Simulation summary

When open-framework Si (Si24) (Cmcm) (at 8 GPa) is calculated with GFN1-xTB (tight binding) (remark: doubtful), the mean electron effective mass is 0.49 electron masses. In experiments on Si (phase not stated) at ambient pressure, the electron mass is 0.19 m_e (light electrons (smaller of two masses)).
When orthorhombic Sc₅InN₆ (Cmmm) ((100) plane strained biaxially by +2%) is calculated with r²SCAN, the mean electron effective mass is 0.31 electron masses.
We ran revPBE+D3 on rhombohedral BiSb₃S₆ (R3m) (remark: doubtful: the gap is so narrow that the bands may be inverted) and found that its mean electron effective mass is 0.19 electron masses.
We ran PBE+D3(BJ) on monoclinic Hf₂TiSnS₈ (Cm) ((100) plane strained biaxially by +1.5%) (remark: doubtful: the gap is so narrow that the bands may be inverted) and found that its mean electron effective mass is 0.54 electron masses.
When cubic Sr₃AsSb (Pm3̄m) (under 1.5 GPa pressure) is calculated with revTPSS, the mean electron effective mass is 0.06 electron masses.
When monoclinic Pb₅Se₃Te₂ (C2/m) ((0001) plane strained biaxially by -0.8%) is calculated with PBEsol (remark: doubtful: the gap is so narrow that the bands may be inverted), the mean electron effective mass is 0.11 electron masses.
We ran PBE on monoclinic CsSbSe₂ (P2/c) and found that its mean electron effective mass is 0.59 electron masses.
We ran PBEsol on orthorhombic TiO₂ (Pnma) (+1.5% [100]/[010] shear strain) (remark: doubtful) and found that its mean electron effective mass is 2.11 electron masses. In experiments on unstrained TiO2 (anatase, I41/amd), the electron mass is 1 m_e (approximate).
We ran r²SCAN on rhombohedral Ag₂Ta₄O₁₁ (R3̄c) (in the Na₂Ta₄O₁₁ lattice) and found that its mean electron effective mass is 0.51 electron masses.
We ran PBEsol on tetragonal Ca₂ZnN₂ (I4/mmm) ((001) plane strained biaxially by +2.4%) and found that its mean electron effective mass is 1.31 electron masses.
When rhombohedral CaCl₂ (R3̄m) is calculated with r2SCAN+D3(BJ)-ATM, the mean electron effective mass is 0.91 electron masses.
When tetragonal Ba₂ZrSnO₆ (P4/mmm) (+3.6% (110) biaxial strain, out-of-plane dimension fixed) is calculated with PBEsol, the mean electron effective mass is 0.38 electron masses.
When WMo3S8 (Pmm2) (-0.75% biaxial strain in the (010) plane) is calculated with rev-vdW-DF2 (remark: doubtful), the mean electron effective mass is 0.68 electron masses.
When orthorhombic CsKCl₂ (Cmcm) is calculated with PBE, the mean electron effective mass is 0.45 electron masses.
When a two-dimensional crystal of PbSeO₃ (in-plane εxx = εyy = +3%) is calculated with r2SCAN+SOC, the mean electron effective mass is 1.91 electron masses.
When monoclinic W₄S₇Te (Cm) is calculated with PBE+D3(BJ), the mean electron effective mass is 0.54 electron masses.
When a two-dimensional crystal of BiCl₃ (in-plane uniaxial ε = -1.6%, ⊥ shortest lattice translation) is calculated with LDA, the mean electron effective mass is 0.66 electron masses.
We ran PBE on tetragonal BiSbO₄ (I4₁/a) and found that its mean electron effective mass is 0.75 electron masses.
When rhombohedral Al₂InGaS₆ (R3) is calculated with PBE, the mean electron effective mass is 0.14 electron masses.
We ran PBE on monoclinic Sr₂ZrSnO₆ (C2/m) ((001) plane strained biaxially by +1.5%) and found that its mean electron effective mass is 0.48 electron masses.
We ran r²SCAN on rhombohedral CdZn₄SSe₄ (R3m) and found that its mean electron effective mass is 0.12 electron masses.
We ran rVV10 on monoclinic GePtS₂Se₂ (P2/m) (remark: doubtful: the gap is so narrow that the bands may be inverted) and found that its mean electron effective mass is 0.13 electron masses.
We ran PBEsol on monoclinic Ge₂Si₃ (C2/m) and found that its mean electron effective mass is 0.25 electron masses.
When cubic Tl₂TeCl₆ (Fm3̄m) is calculated with PBE, the mean electron effective mass is 0.45 electron masses.